Simulation summary

TiWNi₄ intermetallic in No. 12 by GGA-PBEsol → N(E) within ~0.2 eV of EF 0.633 states/eV per atom
HfSiCSn in No. 156, on the lattice of GeSiCSn by rev-vdW-DF2 → average nearest-neighbor distance 2.317 Å, average Hf-site bond length (first coordination sphere) 2.805 Å